Calculations on a free-standing ZrO2 slab (parent phase: monoclinic P21/c, orientation: (010), cation layers: 6) (1 HF adsorbed on each surface per 27 Å² cell) with one-shot HSE06 on r²SCAN+rVV10 orbitals and geometries (remark: this method missed its lab check; sensitive to the arrangement of H; the k-mesh can miss a band edge) yield an ionisation energy (from the bulk band edge, mean of both faces) of 8.57 eV.

With r²SCAN+rVV10, we obtain for a free-standing HfO2 slab (parent phase: monoclinic P21/c, orientation: (111), cation layers: 5) (surface oxygen replaced by fluorine (2 F per O), 2 O exchanged per side per 49 Å²) (remark: the same calculation in HSE06 missed its lab check; the k-mesh can miss a band edge) an ionisation energy (from the bulk band edge, mean of both faces) of 8.55 eV.

Calculations on a free-standing Hf0.5Zr0.5O2 slab (parent phase: monoclinic P21/c, orientation: (-111), cation layers: 5) (Hf planes alternating with Zr planes, H2O coverage: 2 per 44 Å² cell on each face) with one-shot HSE06 on r²SCAN+rVV10 orbitals and geometries (remark: not checked against measurements; sensitive to the arrangement of H; the k-mesh can miss a band edge) yield an ionisation energy (face with the higher vacuum level) of 7.32 eV, an ionisation energy (face with the lower vacuum level) of 7.27 eV, an electron affinity (face with the higher vacuum level) of 1.80 eV, an electron affinity (face with the lower vacuum level) of 1.74 eV and a calculated band gap (counting any surface states) of 5.53 eV.

Calculations on the 5-cation-layer free-standing (001) slab of α-PbO2-structured SnO2 (Pbcn) (indexed with a = 4.7 Å, b = 5.7 Å, c = 5.2 Å, no adsorbates) with one-shot HSE06 on r²SCAN+rVV10 orbitals and geometries (remark: not checked against measurements; the k-mesh can miss a band edge) yield an ionisation energy (mean of both faces) of 8.39 eV.